DFT results

ordered AgIn0.5Ga0.5Te2 (space group #82) | r2SCAN with spin–orbit coupling (remark: The undoped crystal's own electrons and holes change the coefficient by 10 μV/K or more up to 10¹⁸ per cm³ at 600 K and up to 10¹⁹ at 900 K, and the second set's often at heavier doping and lower temperature too. Those values hang on the gap, and on giving electrons and holes the same relaxation time. r2SCAN usually makes a gap too narrow. HSE06 gives these bands a gap of 0.93 eV) | undoped Seebeck coefficient (a, 300 K): -672 μV/K | undoped Seebeck coefficient (a, 600 K): -323 μV/K | undoped Seebeck coefficient (a, 900 K): -208 μV/K | undoped Seebeck coefficient (c, 300 K): -566 μV/K | undoped Seebeck coefficient (c, 600 K): -312 μV/K | undoped Seebeck coefficient (c, 900 K): -201 μV/K
ABW-type CsAlSiO4, holes | HSE06 with spin–orbit coupling | Seebeck coefficient at 600 K (doping 1e+18 per cm³): 799 μV/K | Seebeck coefficient at 600 K (doping 1e+19 per cm³): 600 μV/K | Seebeck coefficient at 600 K (doping 1e+20 per cm³): 402 μV/K | Seebeck coefficient at 600 K (doping 1e+21 per cm³): 206 μV/K
GeV4Te4S4 (space group F-43m) | DFT-r2SCAN | rms displacement along one axis at 298 K (Ge): 0.087 Å | rms displacement along one axis at 298 K (V): 0.094 Å | rms displacement along one axis at 298 K (Te): 0.092 Å | rms displacement along one axis at 298 K (S): 0.100 Å
Rb2HgSnTe4 (rubidium mercury tin telluride) (space group #121), holes | r2SCAN with spin–orbit coupling (remark: The undoped crystal's own electrons and holes change the coefficient by 10 μV/K or more up to 10¹⁸ per cm³ at 600 K and up to 10¹⁹ at 900 K, and the second set's often at heavier doping and lower temperature too. Those values, of which some even have their sign reversed, hang on the gap, and on giving electrons and holes the same relaxation time. r2SCAN usually makes a gap too narrow. HSE06 gives these bands a gap of 1.00 eV) | Seebeck coefficient at 600 K (doping 1e+18 per cm³): 588 μV/K | Seebeck coefficient at 600 K (doping 1e+19 per cm³): 433 μV/K | Seebeck coefficient at 600 K (doping 1e+20 per cm³): 248 μV/K | Seebeck coefficient at 600 K (doping 1e+21 per cm³): 91 μV/K
Sr2HfS4 (strontium hafnium sulfide) (space group #55) | r2SCAN+rVV10 | isochoric specific heat at 298 K: 0.336 J/(g K)
RbZn2(BO3)Br2 (space group #155) | DFT-r2SCAN (remark: signs depend on the cell's orientation) | second-harmonic coefficient (d11): 0.64 pm/V
KSmP2S6 (space group #4) | DFT-r2SCAN | volume: 24 Å³/atom
SiS (space group #36), temp. 600 K | r2SCAN+rVV10 | lattice thermal conductivity within one 100 nm grain (a): 7.7 W/(m K) | lattice thermal conductivity within one 100 nm grain (b): 0.43 W/(m K) | lattice thermal conductivity within one 100 nm grain (c): 6.2 W/(m K)
AlMoO3 (aluminum molybdenum oxide) (space group #11) | DFT-HSE06 | electronic permittivity: 3.95 | refractive index: 1.99 | birefringence: 0.281 | reflectance below the gap: 0.109 | electronic polarisability: 7.06 Å³ per formula unit
Mg2Sn3O8 (space group C2/m), at 300 K | DFT-r2SCAN | frequency below which heat is carried in 100 nm grains (50%): 86 cm-1 | frequency below which heat is carried in 100 nm grains (90%): 237 cm-1
PbO (lead oxide) (space group #31), temp. 300 K | r2SCAN+rVV10 | cubic forces at classical thermal displacements percent of harmonic: 19 | four phonon percent of heat carrying phonons scattering: 12 | tunnelling percent of conductivity: 5
CuZn2GaTe4 (copper zinc gallium telluride) (space group #121), electrons | r2SCAN with spin–orbit coupling (remark: The undoped crystal's own electrons and holes change the coefficient by 10 μV/K or more up to 10¹⁸ per cm³ at 900 K, and the second set's often at heavier doping and lower temperature too. Those values hang on the gap, and on giving electrons and holes the same relaxation time. r2SCAN usually makes a gap too narrow. HSE06 gives these bands a gap of 1.54 eV) | Seebeck coefficient at 600 K (doping 1e+18 per cm³): -502 μV/K | Seebeck coefficient at 600 K (doping 1e+19 per cm³): -308 μV/K | Seebeck coefficient at 600 K (doping 1e+20 per cm³): -145 μV/K | Seebeck coefficient at 600 K (doping 1e+21 per cm³): -65 μV/K
Ti8C5 (titanium carbide) (space group #166), temp. 600 K | DFT-r2SCAN | frequency below which heat is carried (50%): 134 cm-1 | frequency below which heat is carried (90%): 211 cm-1
VF4 (vanadium fluoride) (space group #14), temp. 300 K | r2SCAN+U+rVV10 | lattice thermal conductivity within one 100 nm grain (a): 1.5 W/(m K) | lattice thermal conductivity within one 100 nm grain (b): 2.6 W/(m K) | lattice thermal conductivity within one 100 nm grain (c): 3.6 W/(m K)
CuAsO4 (space group #12) | r2SCAN+rVV10 | mean on site force constant (Cu): 439 N/m | mean on site force constant (As): 508 N/m | mean on site force constant (O): 279 N/m
CaGa2O4 (space group Pna21), holes | HSE06 with spin–orbit coupling (remark: The holes are so heavy that they may hop rather than move in bands, which the calculation assumes) | highest power factor over relaxation time (300 K): 6.0 ×10¹⁰ W/(m K² s) | highest power factor over relaxation time (600 K): 6.1 ×10¹⁰ W/(m K² s) | highest power factor over relaxation time (900 K): 5.9 ×10¹⁰ W/(m K² s)
InZr3F15 (space group R-3c) | DFT-r2SCAN | strongest infrared line: 231 cm-1 | strongest infrared line's intensity: 2031 km/mol | total infrared intensity: 8602 km/mol | highest polar longitudinal frequency: 632 cm-1
MnGaCr4S8 (manganese gallium chromium sulfide) (space group #216) | DFT-r2SCAN | rms displacement along one axis at 0 K (Mn): 0.046 Å | rms displacement along one axis at 0 K (Ga): 0.042 Å | rms displacement along one axis at 0 K (Cr): 0.042 Å | rms displacement along one axis at 0 K (S): 0.049 Å
Ac2O3 (actinium oxide) (space group #164), holes | HSE06 with spin–orbit coupling | Seebeck coefficient at 600 K (doping 1e+18 per cm³): 810 μV/K | Seebeck coefficient at 600 K (doping 1e+19 per cm³): 612 μV/K | Seebeck coefficient at 600 K (doping 1e+20 per cm³): 414 μV/K | Seebeck coefficient at 600 K (doping 1e+21 per cm³): 218 μV/K
RbZnP3O9 (space group R32) | DFT-r2SCAN | refractive indices for light polarised (across c): 1.501 | refractive indices for light polarised (along c): 1.514
CaGeWO6 (space group P-31c), at 600 K | DFT-r2SCAN | frequency below which heat is carried in 100 nm grains (50%): 65 cm-1 | frequency below which heat is carried in 100 nm grains (90%): 186 cm-1
LaCuTeS (space group #14), temp. 600 K | DFT-r2SCAN | lattice thermal conductivity within one 100 nm grain (a): 0.65 W/(m K) | lattice thermal conductivity within one 100 nm grain (b): 0.97 W/(m K) | lattice thermal conductivity within one 100 nm grain (c): 0.72 W/(m K)
ZnGaAlTe3Se (space group #1) | r2SCAN with spin–orbit coupling | undoped conductivity over relaxation time (best conducting, 900 K): 0.00053 ×10¹⁸ per Ω m s | undoped conductivity over relaxation time (second, 900 K): 0.00048 ×10¹⁸ per Ω m s | undoped conductivity over relaxation time (third, 900 K): 0.00026 ×10¹⁸ per Ω m s
Pd-In compound Pd2In3 (space group #164) | DFT-r2SCAN | superconducting temperature at other mu star (0.10): 0.00 K | superconducting temperature at other mu star (0.16): 0.00 K